DFT results

| Crystal | Space group | Case | Functional | Formation energy E_f [eV] |
|---|---|---|---|---|
| NaLa(SO4)2 (sodium lanthanum sulfate) | P-1 | neutral O vacancy (V_O), Wyckoff position 2i (0.23, 0.98, 0.87), O-rich limit | DFT-r2SCAN | 2.87 |
| CaAl9ZrO15(BO3) | P63/m | neutral O vacancy, site 6h at 0.55 0.4 0.25, O-rich | DFT-r2SCAN | 6.98 |
| A-site-ordered perovskite BaLaCo2O6 | P4/mmm | neutral O vacancy, site 1d at 0.5 0.5 0.5, O-rich | r2SCAN+U | -0.01 |
| NbZn16 | Cmcm | neutral Nb vacancy (V_Nb), Nb-rich | DFT-r2SCAN | 1.95 |
| V2C | P-3m1 | neutral V vacancy, V-rich | DFT-r2SCAN | 4.95 |
| ZnGa2O4 (zinc gallate) | Imma | neutral O vacancy (V_O), 8h site at (0, 0.01, 0.24), O-rich conditions | DFT-r2SCAN | 4.77 |
| YPd3S4 | Pm-3n | neutral S vacancy, S-rich | DFT-r2SCAN | 2.20 |
| SrPdGa3 | Cmcm | neutral Sr vacancy (V_Sr), Sr-rich | DFT-r2SCAN | 3.55 |